{"compound": "a Ga dangling bond (backed by three N) near the interface of SiO2 on the polar faces of GaN", "system": "0.7 Å into the GaN from interface 1, the Ga face, (0001), of GaN against SiO2, total charge 0, reaction: among the atoms of Ga-H + HF, a step that breaks Ga-O and F-H and forms Ga-F and H-H", "method": "RPBE", "remark": "one path at one site in one model; a more direct path may be much lower; the H2 is bound to the site; an end point may not be fully relaxed; the top is that of the reactants' approach, before the bond breaks; the climb out of an intermediate well exceeds this barrier; more than one step, with one saddle converged; not checked against measurements", "forward barrier [eV]": 0.34}
{"compound": "amorphous SiO2 with 4.1 OH per nm²", "system": "band of the Si-O stretch of OH bonded to Si (mixed with the bend of OH bonded to Si; motion of the slab's own bonds; the lower in wavenumber of 2 such; one mode per cell) at the reacting site before the step O-H* + (O)2MoCl3* → (O)3MoCl2* + HCl (earlier: MoCl5 binds at O-H and loses Cl as HCl, then the grafted group loses Cl as HCl to another O-H), 1.5 nm² cell", "method": "PBEsol", "remark": "not checked against measurements; one small patch, and a learned potential made the glass", "infrared intensity (per cell, field normal to the surface) [km/mol]": 4.2}